With HSEsol, we obtain for a Ti-on-Hf substitution adjacent to an Al-on-Si substitution in zircon-type HfSiO4 (in its lowest form at each charge) (remark: the supercell may bias an open shell's anisotropy; not checked against measurements) a linear strain dependence of the formation energy under in-plane biaxial tension on (001), defect charge +1, Fermi level pinned at the valence band edge of 111 meV/%, a lowest slope of formation energy vs. tensile strain among defect orientations, uniaxial stress along [100], charge +1, Fermi level at the valence band maximum of 31 meV/% and a strain coefficient of the formation energy (tension positive) for uniaxial loading along [100] with free lateral relaxation, most positive over orientations, charge +1, Fermi level at EV of 74 meV/%. Calculations on Ca on Ga's site next to Ge on Ga's site in beta-Ga2O3 (C2/m) (in its lowest form at each charge) with DFT-HSE06 (remark: the supercell may bias an open shell's anisotropy; not checked against measurements) yield a linear strain dependence of the formation energy under in-plane biaxial tension on (001), defect charge +1, Fermi level pinned at the valence band edge of -219 meV/% and a formation energy strain slope, uniaxial tension ∥ [100], q = +1, EF − E_VBM = 0 of -51 meV/%. With DFT-HSE06, we obtain for Hf on Al's site next to Zn on Al's site in α-Al2O3 (R-3c) (in its lowest form at each charge) (remark: the supercell may bias an open shell's anisotropy; not checked against measurements) a linear strain dependence of the formation energy under in-plane biaxial tension on (001), defect charge -1, Fermi level pinned at the valence band edge of -551 meV/%, a lowest slope of formation energy vs. tensile strain among defect orientations, uniaxial stress along [100], charge -1, Fermi level at the valence band maximum of -222 meV/% and a strain coefficient of the formation energy (tension positive) for uniaxial loading along [100] with free lateral relaxation, most positive over orientations, charge -1, Fermi level at EV of -169 meV/%. Calculations on a N-on-O substitution adjacent to a F-on-O substitution in zircon (ZrSiO4) (in its lowest form at each charge) with DD-r²SCAN (remark: the supercell may bias an open shell's anisotropy; not checked against measurements) yield a linear strain dependence of the formation energy under in-plane biaxial tension on (001), defect charge +1, Fermi level pinned at the valence band edge of -75 meV/%, a lowest slope of formation energy vs. tensile strain among defect orientations, uniaxial stress along [100], charge +1, Fermi level at the valence band maximum of -97 meV/% and a strain coefficient of the formation energy (tension positive) for uniaxial loading along [100] with free lateral relaxation, most positive over orientations, charge +1, Fermi level at EV of 26 meV/%. With DFT-HSE06, we obtain for Nb on Hf's site next to Sc on Hf's site in monoclinic HfO2 (P21/c) (in its lowest form at each charge) (remark: the supercell may bias an open shell's anisotropy; not checked against measurements) a linear strain dependence of the formation energy under in-plane biaxial tension on (001), defect charge -1, Fermi level pinned at the valence band edge of 2 meV/% and a formation energy strain slope, uniaxial tension ∥ [100], q = -1, EF − E_VBM = 0 of -30 meV/%. With HSEsol, we obtain for Ca on Y's site next to interstitial H in cubic Y2O3 (Ia-3) (in its lowest form at each charge) (remark: the supercell may bias an open shell's anisotropy; not checked against measurements) a minimum dE_f/dε over defect orientations for biaxial tensile strain in the (001) plane, q = +1, EF at the VBM of -95 meV/%, an upper bound over defect orientations of the formation energy change per unit tensile biaxial strain in the (001) plane, charge +1, Fermi level at VBM of 23 meV/%, a lowest slope of formation energy vs. tensile strain among defect orientations, uniaxial stress along [110], charge +1, Fermi level at the valence band maximum of -49 meV/% and a strain coefficient of the formation energy (tension positive) for uniaxial loading along [110] with free lateral relaxation, most positive over orientations, charge +1, Fermi level at EV of 9 meV/%. With DD-r²SCAN, we obtain for a W-on-Hf substitution adjacent to a Sr-on-Hf substitution in ZrHfO4 (Pc) (an ordered alloy, in its lowest form at each charge) (remark: the supercell may bias an open shell's anisotropy; not checked against measurements) a linear strain dependence of the formation energy under in-plane biaxial tension on (001), defect charge -2, Fermi level pinned at the valence band edge of -217 meV/% and a formation energy strain slope, uniaxial tension ∥ [100], q = -2, EF − E_VBM = 0 of -17 meV/%. Calculations on a N-on-O substitution adjacent to a Ge-on-In substitution in c-In2O3 (in its lowest form at each charge) with DFT-HSE06 (remark: the supercell may bias an open shell's anisotropy; not checked against measurements) yield a minimum dE_f/dε over defect orientations for biaxial tensile strain in the (001) plane, q = +3, EF at the VBM of -115 meV/%, an upper bound over defect orientations of the formation energy change per unit tensile biaxial strain in the (001) plane, charge +3, Fermi level at VBM of 64 meV/%, a lowest slope of formation energy vs. tensile strain among defect orientations, uniaxial stress along [110], charge +3, Fermi level at the valence band maximum of -83 meV/% and a strain coefficient of the formation energy (tension positive) for uniaxial loading along [110] with free lateral relaxation, most positive over orientations, charge +3, Fermi level at EV of 53 meV/%. With DFT-HSE06, we obtain for an Y-on-Zr substitution adjacent to a Mg-on-Zr substitution in monoclinic ZrO2 (in its lowest form at each charge) (remark: the supercell may bias an open shell's anisotropy; not checked against measurements) a biaxial strain coefficient of the formation energy, (001) plane, tensile strain positive, charge state q = 0 of -87 meV/% and a strain derivative of the defect formation energy under uniaxial tension along [100], charge state 0 of -67 meV/%.